DFT results

[optB86b-vdW on r2SCAN geometries] CoSi2 (space group Fm-3m), Sb on Si's site (remark: not checked against measurements): solution energy of Sb relative to bulk Sb and bulk Si = 1.68 eV